Simulation summary

O vacancy near the SiO₂/strained-Si₀.₇₅Ge₀.₂₅(110) interface, strain set by Si, layer: amorphous SiO₂, distance from interface 2: 4.7 Å, bonded atoms: 2 Si by HISS (remark: one site in one model; a metastable level in HSE06; the same calculation in HSE06 missed its lab check) -> defect transition level (+2/+1) above EV of Si₀.₇₅Ge₀.₂₅ 0.47 eV